Within DFT (r2SCAN), AgAu2 (I4_1/amd, no. 141) is found to have an Ag-4d N(E_F) per eV per Ag atom of 0.050 and an Au-5d N(E_F) per eV per Au atom of 0.080. Y2AuGa3 (Fmmm, no. 69) was studied in DFT (r2SCAN), where its Y-4d N(E_F) per eV per Y atom equals 0.76, its Au-5d N(E_F) per eV per Au atom equals 0.098, its Ga-4s N(E_F) per eV per Ga atom equals 0.009 and its Ga-4p N(E_F) per eV per Ga atom equals 0.28. Within DFT (r2SCAN), Ba2Rh2In (C2/c, no. 15) is found to have a Ba-5d N(E_F) per eV per Ba atom of 0.31, a Rh-4d N(E_F) per eV per Rh atom of 0.42, an In-5s N(E_F) per eV per In atom of 0.046 and an In-5p N(E_F) per eV per In atom of 0.56. Within DFT (r2SCAN), Pd6AgAu (C2/m, no. 12) is found to have a Pd-4d N(E_F) per eV per Pd atom of 1.28, an Ag-4d N(E_F) per eV per Ag atom of 0.11 and an Au-5d N(E_F) per eV per Au atom of 0.27. Cu2TeBr (P4mm) was studied in r2SCAN+rVV10, where its Cu-3d N(E_F) per eV per Cu atom equals 0.16, its Te-5s N(E_F) per eV per Te atom equals 0.012, its Te-5p N(E_F) per eV per Te atom equals 0.66 and its Br-4p N(E_F) per eV per Br atom equals 0.074. Ta3Mn3N (I4_1md, no. 109) was studied in DFT (r2SCAN), where its Ta-5d N(E_F) per eV per Ta atom equals 0.35, its Mn-3d N(E_F) per eV per Mn atom equals 0.49 and its N-2p N(E_F) per eV per N atom equals 0.061. Y5Pt2Ag (I4/mcm, no. 140) was studied in DFT (r2SCAN), where its Y-4d N(E_F) per eV per Y atom equals 1.06, its Pt-5d N(E_F) per eV per Pt atom equals 0.14 and its Ag-4d N(E_F) per eV per Ag atom equals 0.049. La2CuAgSi2 (P-6m2, no. 187) was studied in DFT (r2SCAN), where its La-5d N(E_F) per eV per La atom equals 0.51, its La-4f N(E_F) per eV per La atom equals 0.026, its Cu-3d N(E_F) per eV per Cu atom equals 0.053, its Ag-4d N(E_F) per eV per Ag atom equals 0.041 and its Si-3p N(E_F) per eV per Si atom equals 0.12.